DFT results

Rb3KPo2 in P-4m2, #115 was studied in PBEsol, where its calculated band gap equals 1.4 eV. Within WC, HfCoNiSi3 in R3m, #160 (at 6 gigapascals) is found to have a density of states within about 0.2 eV of the Fermi level of 0.346 states/eV per atom. Within PBEsol, Ac3LuO4Se2 in Cm is found to have a bulk modulus of 92 GPa. YScV2O8 in I-4 was studied in PBEsol (remark: doubtful), where its hole mass (harmonic mean over directions) equals 1.862 m_e. Cd2Hg2S3Te in Pm, #6 was studied in r2SCAN, where its mean distance from S to its 4 nearest neighbours equals 2.580 Å. Hf2N2S in P-3m1, #164 (at 8 gigapascals) was studied in WC, where its calculated band gap equals 0.8 eV. A15 Mo3Sn was studied in r2SCAN, where its density of states within about 0.4 eV of the Fermi level equals 0.567 states/eV per atom, its shear modulus (Hill average) equals 111.9 GPa, its Young's modulus (Hill average) equals 289.0 GPa, its elastic constant C11 equals 423.2 GPa, its elastic constant C12 equals 135.1 GPa and its elastic constant C44 equals 94.41 GPa. Within r2SCAN, MgLaNi2Sb2 in P-3m1, #164 is found to have a density of 7.169 g/cm³, a mean distance to the nearest neighbour of 2.716 Å, a lattice constant a of 4.369 Å, a lattice constant c of 7.345 Å and a mean distance from the Sb site to its 10 nearest neighbours of 2.920 Å. InAgAs2 in P2/m, #10 was studied in r²SCAN+SOC, where its density of states within about 0.2 eV of the Fermi level equals 0.385 states/eV per atom. Within PBEsol, Cu3In2 in C2/m, #12 is found to have a density of states within about 0.2 eV of the Fermi level of 0.298 states/eV per atom, a Drude plasma energy (mean over directions) of 8.534 eV and a resistivity times mean free path, ρλ (mean over directions) of 8.402 10⁻¹⁶ Ω m². BeCdGe2P4 in I-4 was studied in r2SCAN, where its hole mass (harmonic mean over directions) equals 0.246 m_e. Ti2Rh2AsP in P-4m2, #115 was studied in r²SCAN+D3(BJ), where its lowest optical phonon at the zone centre (negative if imaginary) equals 148.1 cm⁻¹. VCuNi in P-6m2, #187 was studied in HSE06, where its volume equals 12 Å³/atom. PtPdCu6 in P4/mmm, #123 was studied in PBEsol, where its resistivity at 300 K equals 3 μΩ cm. Within PBEsol, CdPtSn2O6 in Cmmm (-0.75% uniaxial strain along [001]) is found to have a volume of 13 Å³/atom. NdHI2 in P6_3/mmc, #194 was studied in HSE06+D3(BJ), where its calculated band gap equals 2.9 eV.